DFT results

A (01-13)-oriented surface of CuSbTe<sub>2</sub> (copper antimony ditelluride) (P3m1) was studied in DFT-r2SCAN, where its γ<sub>surf</sub> equals 0.21 J/m^2.